First-principles data

With HISS, we obtain for a neutral Ga vacancy in Ag2GaGeTe4 (I-4) (32-atom cell) a D(E) averaged from about 0.4 eV below to about 0.4 eV above E_F of 0.257 states/eV per atom.
Calculations on the point defect Bi_Sc (15-fold site) in Sc5Si3 (P63/mcm, #193) (substituted fraction x = 1/20) with mTASK yield a D(E) averaged from about 0.4 eV below to about 0.4 eV above E_F of 0.485 states/eV per atom.
Calculations on a neutral Y vacancy in Y3IrAl3SnGe (P3) (27-atom cell) with LDA yield a D(E) averaged from about 0.4 eV below to about 0.4 eV above E_F of 0.298 states/eV per atom.
Calculations on the point defect Cd_W in tungsten diphosphide (WP2) (C2/m, #12) (substituted fraction x = 1/12) with optB88-vdW yield a D(E) averaged from about 0.4 eV below to about 0.4 eV above E_F of 0.330 states/eV per atom.
With MS1, we obtain for MnNi3Te4 (P-43m, #215) (remark: not the ground state) a D(E) averaged from about 0.4 eV below to about 0.4 eV above E_F of 0.743 states/eV per atom, a spin polarisation near the Fermi level of 9.36 % and a maximum local spin moment of 3.449 μ_B.
With SOGGA, we obtain for Mn2PtNi5 (Pbam) a D(E) averaged from about 0.4 eV below to about 0.4 eV above E_F of 1.139 states/eV per atom, a spin polarisation near the Fermi level of 10.41 % and a maximum local spin moment of 3.268 μ_B.
Calculations on the neutral point defect Ge_Si in GeSiSn2 (P63mc, #186) (32-atom simulation cell) with revTPSS yield a D(E) averaged from about 0.4 eV below to about 0.4 eV above E_F of 0.220 states/eV per atom.
Calculations on the point defect Ti_Ta (site 1 of 2) in C3HfMoTa2 (R3m, #160) (substituted fraction x = 1/8) with r2SCAN+SOC yield a D(E) averaged from about 0.4 eV below to about 0.4 eV above E_F of 0.291 states/eV per atom.